Crystal & Symmetry & Theory & Remark & ΔE (vs. P4/mmm phase) [meV per atom] \\
\hline
ThPb & I41/amd & WC & doubtful: it includes the strain energy of another functional's geometry & 52.22 \\